Simulation summary

## reaction Al(CH3CH(CH2)CH3)3* → Al(CH3CH(CH2)CH3)2* + CH3CH(CH2)CH3* on Al-terminated RuAl(100) precovered with 1.9 (EtCp) per nm², surface cell area 1.61 nm²
harmonic transition-state theory on optB88-vdW//rev-vdW-DF2 results
remark: the same calculation in rev-vdW-DF2 missed its lab check on clean surfaces' barriers; counts from the reactant's rearranged layer; the top may be too high, as its layer is in a higher form than the reactant's; the search may have missed a lower arrangement of the layer; any barrier to entering the layer is left out; may be too fast, as any rise to the separated fragments isn't counted
common logarithm of the reaction probability per surface collision from the gas phase at 300 °C, layer blocking not included: -2.6

## silanol-terminated SiO2 (α-cristobalite, (101) face) with 4.9 single ≡Si–OH sites per nm², C atom (in C2H6AlO; bonded to 3 H and Al) of the adsorbed product of the step O-AlMe2* + N2O → O-AlMe(OMe)* + N2 (earlier: AlMe3 monomer binds at O-H and loses Me as CH4), adsorbate coverage of 0.61 per nm²
r2SCAN+rVV10 results
remark: the product may have lower forms
distance from C to its nearest bonded H neighbour: 1.09 angstrom
longest C-H bond distance: 1.10 angstrom
C–Al bond length: 1.94 angstrom
height h above the top non-H atom of the adsorbate-free slab: 2.3 angstrom

## initially bare TiN(100), then modified (added O: 8.4 per nm²), recoil ejection of TiO from the surface, kick along the outward normal to the group TiO as a whole with ligands that it shared with its neighbours, which has 1 Ti-N, 3 Ti-O and 1 O-Ti bonds to the surface and whose Ti lies 0.25 Å below the highest atom, 0.71 nm² cell at 0 K, one trajectory after a recoil of 16.47 eV
r2SCAN molecular dynamics results
change in TiO height from 0 to 79.26 fs: 3.51 angstrom
change in TiO height from 0 to 100.94 fs: 4.01 angstrom
change in TiO height from 0 to 126.43 fs: 4.51 angstrom

## amorphous In-Ga oxide (In:Ga = 1:2), O atom (bonded to 1 In and 2 Ga; 2.93 Å from the defect) at an O vacancy with one H 3.4 Å away (charge +1; as H on metal; the missing O was bonded to 1 In and 3 Ga; the metals nearest to the vacant site are Ga at 1.8 Å, Ga at 2.0 Å, Ga at 2.2 Å, In at 2.7 Å and Ga at 3.3 Å)
r²SCAN results
remark: not checked against measurements; a learned potential made the glass; without the cell's charged background, about 0.2 eV higher per unit of positive charge; with the core hole its sign may differ
initial-state O 1s core-level shift (CLS) from the mean O binding energy in the defect-free film: -0.97 eV
change in the atom's initial-state O 1s binding energy on introducing the defect: -0.33 eV

## Cu (#225), ordered Bi-for-Cu substitution (1 per 16 Cu sites), neutral Cu15Bi cell of space group Im-3m, uniaxial tension along [110], other stress components relaxed
r²SCAN results
length of the most stretched Cu–Cu bond at 0% tensile strain: 2.491 angstrom
length of the most stretched Cu–Cu bond at 1% tensile strain: 2.523 angstrom
length of the most stretched Cu–Cu bond at 2.5% tensile strain: 2.570 angstrom
length of the most stretched Cu–Cu bond at 5% tensile strain: 2.659 angstrom
length of the most stretched Cu–Cu bond at 6.2% tensile strain: 2.705 angstrom
length of the most stretched Cu–Cu bond at 6.9% tensile strain: 2.729 angstrom

## dangling bond of Ge3≡Ge• type near the Ge(001)/HfO2 interface, 0.7 Å into the Ge from interface 2, the lower (001) face of Ge against HfO2, total charge 0, reaction: Ge• + HF → Ge-F + H
HISS results
remark: one path at one site in one model; an end point may not be fully relaxed; not checked against measurements
E(separated products) − E(separated reactants): 1.00 eV

## O3 adsorbed on Ge(111), with one H on each top Ge atom, coverage 0.80 per nm², intact
ωB97M-V//r2SCAN+rVV10 results
remark: not checked against measurements; its spin isn't that in which it was relaxed; the program warned about an electronic state; at best metastable, as a reacted form is lower in r2SCAN+rVV10
adsorption energy (negative if bound): -0.13 eV

## reaction MoCp2Cl2(g) + 2 Al(CH3)3(g) → Mo(s) + 2 Al(CH3)2Cl(g) + 2 CpH(g) + 1/2 CH3CCH(g) + 1/2 CH4(g)
RPBE//rev-vdW-DF2 results
remark: this method missed its lab check, putting depositions too far uphill
ΔEel for the reaction: -0.78 eV
free energy change of the reaction at 200 °C, 1 bar of each gas: -2.40 eV
free energy change of the reaction at 300 °C, 1 bar of each gas: -2.72 eV
free energy change of the reaction at 400 °C, 1 bar of each gas: -3.02 eV

## initially clean m-WO3(001) after O → 2 F exchange at 1.8 O sites per nm², reaction O(surface) + 2 HF(g) → 2 F(surface) + H2O(g), 1.08 nm² surface cell
HSE06//r2SCAN+rVV10 results
remark: not checked against measurements
avg. reaction energy, zero to current coverage: -0.47 eV
incremental reaction energy, averaged from 0.9 per nm² up to this coverage: -0.33 eV

## solid Fe(C5H3BrI)(C5H5) (C5H3BrI has SMILES Brc1c[cH-]cc1I), crystal of discrete molecules, P212121, 4 f.u. per primitive cell
rev-vdW-DF2 results
remark: this method missed its lab check on differences between like compounds; melting and decomposition are ignored; this method overstates metal-organics' vapor pressures, on average over tenfold; this functional's sublimation energies depend on the pseudopotentials
decadic logarithm of the saturation pressure p_sat in Pa at 25 °C: -1.0
decadic logarithm of the saturation pressure p_sat in Pa at 50 °C: 0.3
decadic logarithm of the saturation pressure p_sat in Pa at 100 °C: 2.4
decadic logarithm of the saturation pressure p_sat in Pa at 150 °C: 4.0
temperature at which the vapour pressure of the solid reaches 1 Torr: 366 K

## bare In0.5Ga0.5As(110) surface, surface In atom (bonded to 3 As, and to Cl of the adsorbate; 0.5 Å below the adsorbate-free surface's top heavy atom) beside intact adsorbed MoO2Cl2, adsorbate coverage of 0.69 per nm²
HSE06 ΔSCF on r2SCAN+rVV10 geometries results
remark: its lab check passed, but had no case like this; the alloy is an ordered stand-in
In 3d5/2 core-level shift with respect to the substrate line: 0.22 eV

## WSi2 (#139), freestanding 3.12-nm-thick (001)-oriented thin film, atomic layers: 24, termination: Si on W (both faces), unrelaxed first interlayer spacing: 1.29 Å, temperature: 300 K, current direction: [010]
PBEsol on rescaled r2SCAN geometries results
remark: not checked against measurements
Sharvin conductance per width GSh/W at a Fermi-level offset of -0.2 eV: 12.2 G₀/nm
Sharvin conductance per width GSh/W at a Fermi-level offset of -0.1 eV: 10.1 G₀/nm
Sharvin conductance per width GSh/W at a Fermi-level offset of +0.1 eV: 9.37 G₀/nm
Sharvin conductance per width GSh/W at a Fermi-level offset of +0.2 eV: 11.1 G₀/nm

## Si_2Ge≡Ge• dangling bond with added F, near the SiO2/relaxed Si0.5Ge0.5(001) interface, depth in Si0.5Ge0.5 = 0.6 Å, relative to interface 2
r²SCAN results
remark: one site in one model; shallow levels aren't counted; a lower structure may be missing
sole stable charge state within the Si0.5Ge0.5 band gap: 0.00 e

## amorphous-phase Ga2O3, O atom (bonded to 3 Ga; 3.17 Å from the defect) at an O vacancy holding one H (charge -1; as H on metal; the missing O was bonded to 3 Ga; nearest metals Ga at 1.6 Å, Ga at 1.9 Å, Ga at 2.1 Å, Ga at 3.2 Å and Ga at 3.4 Å)
HSE06 on r2SCAN geometries results
remark: such values missed their lab check; a learned potential made the glass; metals trap two of the electrons
nuclear quadrupole coupling constant C_Q of ¹⁷O: 2.19 MHz

## Ge_2O≡Ge• dangling bond with added OH, near the Al2O3/Ge(001) interface, 0.2 Å deep in Ge, interface 2, bottom Ge(001)/Al2O3 interface
HSE06 results
remark: one site in one model; the site was built around H, so may be tight; a lower structure may be missing; the passivant also bonds to other atoms; not checked against measurements
E_bind (>0 = bound) relative to free OH•, charge 0 before and after: 3.33 eV
binding energy relative to the gas-phase OH radical (positive when bound), Fermi energy at the VBM of Ge: 2.98 eV
OH-radical binding energy, positive if bound, Fermi level at the gap center of Ge: 3.15 eV
energy released on binding a free OH radical, Fermi level at the conduction band minimum of Ge: 2.82 eV

## Rh in place of one Co atom 0.2 Å below the Al/Co-terminated CoAl(110) surface
BEEF-vdW on rescaled rev-vdW-DF2 geometries results
remark: the same calculation in rev-vdW-DF2 missed its lab check on pure metals
formation energy of substitutional Rh on the Co site, referenced to solid Rh and ferromagnetic solid Co: -1.17 eV
energy of the impurity at this site relative to the same kind of site 4.1 Å deep (negative means more stable here): -0.39 eV